According to r2SCAN meta-GGA, Re2Ir3Cu (Amm2) has a bulk modulus B of 349 GPa.
At the r²SCAN+rVV10 level, anti-Ruddlesden-Popper Ca4Sb2O shows a bulk modulus B of 55 GPa.
At the r²SCAN+rVV10 level, ε-Ag2V4O11 (C2/m) shows a bulk modulus B of 92 GPa.
According to r²SCAN+rVV10, K2HgBr4 (Fd-3m) has a bulk modulus B of 19 GPa.
At the r2SCAN meta-GGA level, Li4MgNiSn2 (P-4m2) shows a bulk modulus B of 49 GPa.
At the r2SCAN meta-GGA level, YbNiH3 (Pm-3m) shows a bulk modulus B of 115 GPa.
According to r²SCAN+rVV10, RbTaBr6 (R-3) has a bulk modulus B of 15 GPa.
At the r2SCAN meta-GGA level, RbC2N3 (R3) (no spin) shows a bulk modulus B of 57 GPa.
According to r2SCAN meta-GGA, WRe2Ni2Os (P2_1/m) has a bulk modulus B of 335 GPa.
According to r2SCAN meta-GGA, Li3LaBi2 (P-3m1) has a bulk modulus B of 39 GPa.
According to r2SCAN meta-GGA, Gd2NiSi3 (C2221) has a bulk modulus B of 110 GPa.
At the r2SCAN meta-GGA level, K2LiAlH6 (R-3m) shows a bulk modulus B of 28 GPa.